Calculated properties

PBEsol + transition-state theory with r2SCAN vibrations run on NbSi2 (niobium disilicide) in P6222, hexagonal, 0.2 at.% Si-rich (remark: the same calculation in r2SCAN missed its lab check on diffusion in compounds; a lower path may exist) finished: activation energy for net-transport (non-tracer) diffusion of Nb along the c axis at 300 °C = 4.23 eV, log₁₀(Dc / cm² s⁻¹) for net Nb transport at 100 °C (non-tracer) = -61.2, log₁₀(Dc / cm² s⁻¹) for net Nb transport at 300 °C (non-tracer) = -41.3, log₁₀(Dc / cm² s⁻¹) for net Nb transport at 400 °C (non-tracer) = -35.7
HSE06 on r2SCAN geometries run on low-density amorphous InGaZnO4 (5.24 g/cm³), O atom (bonded to 2 In, 1 Ga and 1 Zn; 3.26 Å from the defect) at an O vacancy (charge 0; the missing O was bonded to 1 In, 1 Ga and 1 Zn; nearest metals Ga at 1.5 Å, In at 1.9 Å, Zn at 3.0 Å, Zn at 3.4 Å and Zn at 3.7 Å) (remark: such values missed their lab check; a learned potential made the glass) finished: ¹⁷O QCC (C_Q) = 3.08 MHz
r2SCAN + one-dimensional multiphonon theory with HSE06 coupling run on monoclinic HfO2 in P21/c, W on Hf's site, net spin 0 μB at charge +2 and 1 μB at charge +1 (remark: other routes probably dominate; such values missed their lab check badly, and real capture can be far faster) finished: σn(T = 300 K) for direct multiphonon capture of an electron at a defect of charge +2 = 2.3e-19 cm²
r2SCAN on HSE06 geometries run on rutile tin dioxide, N dopant on an O site, charge +3, spin 1, about C1 symmetry, nucleus: O with 3 Sn at 2.06 to 2.15 Å, 2.7 Å from the atom with the most spin (remark: this charge is never the stable one; in a test radical the isotropic part was over 25% off the all-electron value) finished: isotropic ¹⁷O hyperfine constant A_iso = -10.2 MHz, ¹⁷O anisotropic hfi parameter (A∥ − a)/2 = -4.91 MHz
PBE0-D3(BJ)//ωB97X-D3(BJ) run on the gas-phase ion-pair formation e⁻ + GaF3(NCMe) → GaF2(NCMe)⁺ + F⁻ + e⁻, NCMe: acetonitrile (remark: not checked against measurements) finished: thermochemical threshold at 0 K = 8.98 eV
vdW-DF2 run on RuCpEt(CO)2 adsorbed on bare Mo(110), associative (non-dissociative) adsorption at 0.89 nm⁻² (remark: the same calculation in r2SCAN+rVV10 missed its lab check) finished: binding energy to the surface (negative if bound) = -1.84 eV
r2SCAN+rVV10 run on cluster of 5 Rh atoms on Cu(100), energetically best mounded or standing shape finished: shortest intracluster Rh–Rh distance = 2.54 Å, shortest distance to a surface Cu atom = 2.50 Å, net atomic charge summed over the cluster, Bader method = -0.54 e, net Hirshfeld spin moment of the cluster = 5.7 μ_B, adhesion energy of the cluster to the support, without cluster relaxation energy (positive = attractive) = 10.77 eV
scalar-relativistic ωB97M-V run on two-atom system of uncharged Cd and Pt in free space, lowest electronic state found, head-on collision, vs. center-of-mass energy (remark: not checked against measurements) finished: distance of closest approach at 300 eV = 0.995 Å, distance of closest approach at 1000 eV = 0.748 Å, distance of closest approach at 3000 eV = 0.551 Å
r2SCAN run on amorphous multicomponent oxide with In, Ga and Zn cations in a mole ratio of 4:1:1, O atom (neighbours In at 2.18 Å (which has 5 O), In at 2.21 Å (6 O), In at 2.23 Å (6 O), Zn at 2.30 Å (5 O); 4.8 Å from the defect) at an O vacancy holding one H (charge 0; as H on metal; the missing O was bonded to 3 In and 1 Zn; nearest metals Zn at 1.6 Å, In at 2.1 Å, In at 2.2 Å, In at 3.6 Å and In at 3.6 Å) (remark: not checked against measurements; a learned potential made the glass; this form is never the stable one in HSE06) finished: isotropic hyperfine interaction constant of the ¹⁷O nucleus = -52.4 MHz, smallest-magnitude principal component of the oxygen-17 hyperfine interaction = -37.6 MHz, oxygen-17 principal hyperfine parameter A of intermediate magnitude = -38.3 MHz, principal ¹⁷O hyperfine coupling constant of largest magnitude = -81.3 MHz
PBEsol + Kubo-Greenwood run on TaC in Fm-3m, randomly placed H atoms on C sites, 12.0 per 100 lattice sites, or 24% of the C sites, atoms at rest, averaged over directions (remark: not checked against measurements) finished: electrical resistivity in the T → 0 limit = 137 micro-ohm cm, residual resistivity per unit defect concentration = 11 μΩ cm per % of sites
r2SCAN run on AlN (aluminum nitride) in P63mc, hexagonal, ordered substitutional alloy with C occupying 1/8 of the N sites, wurtzite structure, neutral Al8N7C cell of symmetry Cm, in tension along [0001], other stresses relaxed (remark: the cell distorts with no load, and only one orientation of that was followed; past the peak, where the crystal may have given way) finished: ε_trans along [11-20] at ε_axial = +3.4% = -1.6 %
LAK + Boltzmann transport with a constant mean free path run on TaOsTe4 in Pmn21, orthorhombic, r2SCAN-optimized geometry with lattice parameters a < b < c (remark: the same calculation in r2SCAN missed its lab check; without dispersion, so weakly bound layers or chains may lie too far apart; so anisotropic that a polycrystal's value can lie far from the mean) finished: 295 K Hall concentration (unsigned, from the mean Hall coefficient) = 0.220 ×10²² cm⁻³, Hall mobility at 295 K divided by the mean free path in nm = 4.28 cm2/V·s
r2SCAN+rVV10 run on polar Pca2₁ ZrO2 containing Be on 3.12% of cation sites together with compensating O-site vacancies on 1.56% of O sites, (001) layer biaxially strained by +2%, one Zr31BeO63 quasirandom cell, no configurational averaging finished: Be effective coordination number = 3.0, mean bond length around Be = 1.565 Å, Zr effective coordination number = 6.4, mean bond length around Zr = 2.149 Å, O effective coordination number = 3.2, mean bond length around O = 2.124 Å
r2SCAN+rVV10 run on polar orthorhombic (Pca21) Hf0.5Zr0.5O2 with Mg on 3.12% of the cation sites and compensating vacancies on 1.56% of the O sites, (111) film at +3% biaxial strain, one quasi-random Zr16Hf15MgO63 cell, lowest unconstrained path found for polarization reversal in 32 formula units (remark: not checked against measurements) finished: polarization reversal barrier = 24.5 meV per formula unit
r2SCAN+rVV10 run on wurtzite ZnO with Be on 25% of the cation sites, (0001) film at +3% biaxial strain, one quasi-random Zn36Be12O48 cell, single domain (remark: this method missed its lab check) finished: effective piezoelectric coefficient d33,f of a clamped film along the film normal = 8.86 pm/V
ωB97M-V/SMD//B3LYP-D4 run on reaction of the HF2⁻ ion with Si(GeH3)F2-H (a cluster model of SiGe) in water that breaks the Si-H bond, 3 added explicit waters, c(etchant) = 1 mol/L, along the associative path (remark: this method missed its lab check; in ωB97M-V/SMD it lies below a neighboring minimum, so is no barrier from that side) finished: Gibbs free energy of the first transition state (Si-F bond formation) relative to the separated reactants at 25 °C = 17.9 kJ/mol